monoclinic cobalt hafnium fluoride CoHfF₆ (space group #12); r2SCAN+U+rVV10; nearest-neighbour bond length d(Co–F): 1.99 angstrom; nearest-neighbour bond length d(Hf–F): 2.00 angstrom
triclinic lithium niobium oxide Li₇Nb₈O₂₄ (space group #1); r2SCAN; nearest-neighbour bond length d(Nb–O): 1.83 angstrom; nearest-neighbour bond length d(Li–O): 1.98 angstrom
tetragonal HfZrNi₂Cu₂Al₂ (space group #115); r2SCAN; nearest-neighbour bond length d(Cu–Al): 2.63 angstrom; nearest-neighbour bond length d(Hf–Cu): 2.63 angstrom; nearest-neighbour bond length d(Hf–Ni): 2.64 angstrom; nearest-neighbour bond length d(Ni–Al): 2.64 angstrom; nearest-neighbour bond length d(Zr–Ni): 2.66 angstrom
monoclinic intermetallic La₅Zn₂In₅ (space group #12); r2SCAN; nearest-neighbour bond length d(Zn–In): 2.84 angstrom; In–In nearest-neighbor distance: 3.11 angstrom; nearest-neighbour bond length d(La–Zn): 3.15 angstrom; nearest-neighbour bond length d(La–In): 3.29 angstrom